DFT results

| formula | space group | system | experiment | method | remark | result |
|---|---|---|---|---|---|---|
| LiAuH2 | R-3m | (10-10) surface, 9.1 Å film | - | sX-LDA | - | theoretical smallest direct gap 1.218 eV |
| hexagonal SrAuAs | P6̄m2 | (112̄0) slab, thickness t = 8.9 Å | - | DFT-PBEsol | - | theoretical smallest direct gap 0.280 eV |
| Hf3TiS3Se5 | Pm | - | - | HISS | - | theoretical smallest direct gap 1.343 eV; hole mass (harmonic mean over directions) 0.581 m_e |
| tetragonal Cs₂CaI₄ | I4/mmm | (100) slab, thickness t = 9.1 Å | - | HISS | - | theoretical smallest direct gap 4.828 eV |
| CdSnZn2Te4 | I-4 | (100) surface, 13.0 Å film | - | DFT (LDA) | doubtful: the cells may differ in a second way, such as a distortion that only some of them made, so their differences needn't come from the stated change | theoretical smallest direct gap 0.794 eV |
| monoclinic Sb₂OSSe | C2/m | sheet, layer count 1 | - | HSE06+D3 | - | theoretical smallest direct gap 2.606 eV |
| tetragonal ordered AlP₀.₈Sb₀.₂ | I4̄ | (100) slab, thickness t = 13.3 Å | - | DFT-HSE06 | - | theoretical smallest direct gap 1.661 eV |
| rhombohedral GeBi₂Se₄ | R3̄m | - | - | HSE12 | - | theoretical smallest direct gap 1.019 eV |
| orthorhombic CdHg₂Se₂Te | Cmc2₁ | (110) slab, thickness t = 19.8 Å | - | sX-LDA | - | theoretical smallest direct gap 0.888 eV |
| monoclinic Sr₂Sn₃O₈ | C2/m | (110) slab, thickness t = 5.6 Å | - | DFT-HSE06 | - | theoretical smallest direct gap 3.687 eV |
| WMoS3Se | C2/m | - | - | r2SCAN+rVV10 | - | theoretical smallest direct gap 1.591 eV |
| orthorhombic antimony trioxide | Pccn | (001) slab, thickness t = 5.4 Å | bulk Sb2O3 (orthorhombic, Pccn): optical gap = 3.3 eV | HSE06@PBE | - | theoretical smallest direct gap 1.355 eV |